SnSiGe3O9 in C2 by HSE06 → hole eff. mass (directional harmonic avg.) 2.518 m_0, highest Γ-point phonon frequency of the simulation cell 969.6 1/cm
ordered Hf0.75Zr0.25N in P4/mmm by MACE-MPA-0 (machine-learned potential) → C44 103.5 GPa, Poisson's ratio (Voigt–Reuss–Hill average) 0.299, isotropic aggregate V_P 6.070 km/s, transverse elastic wave velocity in the polycrystal 3.248 km/s, Debye temperature (elastic) 474.4 K